First-principles data

NaAuCo2O4 [C2/m] by PET-OMAD-S (machine-learned potential) (remark: doubtful: the cell and its end members may not have kept one structure) -> E_mix (ref. AuCoO2 and NaCoO2, both P63/mmc) 93.25 meV per atom